{"compound": "NaCuF2", "space_group": "P63/mmc", "method": "PBEsol", "formation energy from the elements [eV atom⁻¹]": -1.69}
{"compound": "Si3O4", "space_group": "P21/c", "method": "rVV10", "formation energy from the elements [eV atom⁻¹]": -2.06}
{"compound": "orthorhombic Zr2VWCo2Si4", "space_group": "C222", "method": "r2SCAN+rVV10", "formation energy from the elements [eV atom⁻¹]": -0.48}
{"compound": "trigonal CaScLi2Ga2", "space_group": "P-3m1", "method": "r²SCAN", "formation energy from the elements [eV atom⁻¹]": -0.38}
{"compound": "hexagonal Mg3Sc3Rh2", "space_group": "P-62m", "method": "optB88-vdW", "formation energy from the elements [eV atom⁻¹]": -0.51}
{"compound": "hexagonal SrAgSb", "space_group": "P63/mmc", "method": "SevenNet-0+D3(BJ) (machine-learned potential)", "formation energy from the elements [eV atom⁻¹]": -0.74}
{"compound": "rhombohedral Na2RuI6", "space_group": "R-3", "method": "LDA", "remark": "doubtful: it includes the strain energy of another functional's geometry", "formation energy from the elements [eV atom⁻¹]": -0.86}
{"compound": "monoclinic Li2BiSbS4", "space_group": "P2/m", "method": "r2SCAN+D3(BJ)", "formation energy from the elements [eV atom⁻¹]": -0.88}
{"compound": "rhombohedral In5P2AsSb2", "space_group": "R3m", "method": "PET-MAD-S 1.6 (machine-learned potential)", "formation energy from the elements [eV atom⁻¹]": -0.27}
{"compound": "monoclinic AgSr2LaSe4", "space_group": "P2/m", "method": "PBEsol", "formation energy from the elements [eV atom⁻¹]": -1.59}
{"compound": "orthorhombic BaPbSnO4", "space_group": "Cmcm", "method": "optB88-vdW", "remark": "doubtful: it includes the strain energy of another functional's geometry", "formation energy from the elements [eV atom⁻¹]": -2.08}
{"compound": "tetragonal RbMgAgTe2", "space_group": "I-4m2", "method": "mBEEF", "formation energy from the elements [eV atom⁻¹]": -0.91}